DFT results

compound, symmetry, case, theory, remark, result
ordered In₀.₂Ga₀.₂Al₀.₆Sb, Cm, under biaxial strain of +0.8% in the (001) plane, HSE06, -, calculated band gap 1.29 eV
CrMn₂Pt, Fm3̄m, -, PBEsol, doubtful; without LO-TO splitting, highest zone-center phonon frequency 238 cm-1
Mg₂CuHg₃O₆, C2/m, -, MACE-MPA-0 (machine-learned potential), -, shear modulus (Hill average) 29.50 GPa; Young's modulus (Hill average) 79.85 GPa; Poisson's ratio (Hill average) 0.353; longitudinal speed of sound in a polycrystal 4.000 km/s; transverse speed of sound in a polycrystal 1.906 km/s; elastic Debye temperature 266.1 K
Cd₃Pb₃Se₂Te₄, Cm, -, HSE06, -, calculated band gap 1.57 eV
Mn₂Pt₃Ni₅, P4/mmm, -, optPBE-vdW, doubtful: it includes the strain energy of another functional's geometry, formation energy -0.03 eV/atom
Ti₂TaAl₃, Cmmm, "uniaxial ε_[100] = -3.6%, ε⊥ = 0", LDA, -, density of states within about 0.2 eV of the Fermi level 0.688 states/eV per atom
Nb₃Si₅C₈, P3m1, at 3 gigapascals, LAK, -, density of states within about 0.4 eV of the Fermi level 0.314 states/eV per atom
ordered IrSbTe₀.₂₅S₀.₇₅, R3, -, LAK, -, hole mass (harmonic mean over directions) 0.533 m_e; median energy of the optical transitions 3.835 eV
Ce₃Co₂Zn₂, C2/m, at 6 gigapascals, PBEsol, -, volume 17.5 Å³/atom
InGaS2, P3m1, -, TASK, -, mean electron effective mass 0.28 m_e
Fe4NiGa2, R-3m, +0.75% biaxial strain in the (0001) plane, optB88-vdW, -, density of states within about 0.2 eV of the Fermi level 0.475 states/eV per atom; spin polarisation near the Fermi level 7.65 %; largest spin moment on one atom 2.171 μB
Nb₂Co₃Sn₂, R3m, -, PBEsol, -, density of states within about 0.2 eV of the Fermi level 0.949 states/eV per atom; spin polarisation near the Fermi level -50.46 %; largest spin moment on one atom 1.075 μB
Pd₈CuAuIn₆, I4/mmm, "ε_[100] = -1.5%, uniaxial", PBEsol, -, "density of states within about 0.4 eV of the Fermi level 0.342 states/eV per atom; energy relative to the unstrained cell 0.733 meV/atom; uniaxial stress, positive in tension -1.066 GPa"
Sr₄HgPb₂, R3̄m, -, M06-HF, -, calculated band gap 4.23 eV
Ti₂MoPd, P4/mmm, -, EAM (force field), -, volume 16.7 Å³/atom
InGa6As3Sb4, R3m, on the lattice of InGa6P3Sb4, LDA, -, calculated band gap 0.00 eV